monochlorogermane in Cmc2₁, no. 36, external pressure of 1 GPa / GLLB-SC / electron effective mass m*: 0.61 m₀
MnBr2 in P4/nbm / hybrid DFT (HSE06) / electron effective mass m*: 0.43 m₀
C10H6Al2F4N4 in C2/m / HSE06+D3 / electron effective mass m*: 2.81 m₀
hexagonal cadmium(II) selenide, +2.4% strain applied along the [11̄00] axis / OFR2 / electron effective mass m*: 0.08 m₀ [expt.: unstrained CdSe (wurtzite, P63mc): electron mass = 0.13 m_e (300 K)]
PdTe2Br6 in P-1, at 6 GPa / rVV10 (remark: doubtful: the gap is so narrow that the bands may be inverted) / electron effective mass m*: 0.40 m₀
strontium trisulfide in P4̄2₁m, no. 113 / DFT (PBEsol) / electron effective mass m*: 0.53 m₀
SnSeO in P3₁, no. 144 / DFT (r2SCAN) / electron effective mass m*: 0.28 m₀
MgZn₆S₆Se in R3m, no. 160, +2% (0001) biaxial strain / DFT (PBEsol) / electron effective mass m*: 0.16 m₀
COTe in R3m, no. 160 / PBEsol+D3(BJ) / electron effective mass m*: 1.68 m₀
Na₂InGaTe₄ in I4̄2m, no. 121 / SCAN+rVV10 / electron effective mass m*: 0.14 m₀
AgSbS₁₆F₆ in C2/c, no. 15, external pressure of 1.5 GPa / HSE06+D3(BJ) (remark: doubtful) / electron effective mass m*: 1.53 m₀
Na₃BrI₂ in Imm2, no. 44 / TASK / electron effective mass m*: 0.42 m₀
LaNaSeSO8 in P3m1 / DFT (r2SCAN) (remark: doubtful) / electron effective mass m*: 0.96 m₀
Rb₈AgAuBr₆ in Immm, no. 71, constrained to the Cs₈AgAuBr₆ lattice / DFT (PBEsol) / electron effective mass m*: 0.59 m₀
Rb₃RhClF₅ in Cm, no. 8 / hybrid DFT (HSE06) (remark: doubtful) / electron effective mass m*: 4.28 m₀
Al₃PAs₂ in I4̄m2, no. 119 / DFT (LDA) (remark: doubtful) / electron effective mass m*: 0.32 m₀
Cs2CaZn2S4 in C2/m / DFT (LDA) / electron effective mass m*: 0.45 m₀
Ca₂HfO₄ in I4/mmm, no. 139 / hybrid DFT (HSE06) / electron effective mass m*: 0.46 m₀
BaTiO3 in Amm2 / AM05 / electron effective mass m*: 0.71 m₀ [expt.: BaTiO3 (P4mm): electron mass = 6.5 m_e]
CaSbAsO6 in P-31m / DFT (r2SCAN) / electron effective mass m*: 0.51 m₀
AgGa₄AlSe₈ in P4̄2m, no. 111, constrained to the AgIn₄AlSe₈ lattice / MS2 / electron effective mass m*: 0.16 m₀
NaAgSe in Cmme, on the lattice of NaAgS / DFT (r2SCAN) / electron effective mass m*: 0.30 m₀
indium(II) sulfide in Pnnm, no. 58, -1.5% strain applied along the [100] axis / GLLB-SC / electron effective mass m*: 0.46 m₀ [expt.: unstrained InS (orthorhombic, Pnnm): electron mass = 0.4 m_e]
CdZnTe₂ in P4̄m2, no. 115, +3% strain along [110], no Poisson relaxation / AM05 / electron effective mass m*: 0.06 m₀
Ba₄SbTe₂I in I4/mmm, no. 139 / SG4 (remark: doubtful) / electron effective mass m*: 0.31 m₀
BaCu₂GeS₄ in I222, no. 23 / DFT (PBEsol) / electron effective mass m*: 0.39 m₀
Ag2UF8 in I4/mmm / DFT (r2SCAN) (remark: doubtful) / electron effective mass m*: 4.56 m₀
SrGeCl₆ in Fm3̄m, no. 225 / SCAN / electron effective mass m*: 0.51 m₀
Cl in Pbca, at 2 GPa / HSE06+D3 / electron effective mass m*: 2.54 m₀
CClN in P4/nmm, no. 129 / HSE06+D3 / electron effective mass m*: 0.77 m₀
ScHfTaO₆ in P3̄1c, no. 163 / DFT (r2SCAN) / electron effective mass m*: 1.20 m₀
Cd₂AlIn₃Se₈ in R3̄m, no. 166 / DFT (PBEsol) / electron effective mass m*: 0.05 m₀